DFT results

Q: What does HSE06 ΔSCF on r2SCAN+rVV10 geometries give for a surface N atom (bonded to 3 Al, and to C of the adsorbate; 0.1 Å above the adsorbate-free surface's top heavy atom) beside reacted Sn(NMe2)4 (split into C4H12N2Sn (on Al and N), C2H6N (on Al and N) and C2H6N (on Al)) on clean AlN(10-10) slab (adsorbed at an areal density of 0.59/nm²) (remark: its lab check passed, but had no case like this; other products may be lower)?
A: The N 1s core ionization energy (relative to the vacuum level of the surface with no adsorbate, calibrated using one experimental peak) is 403.05 eV and the N 1s binding energy shift relative to the substrate peak is 1.93 eV.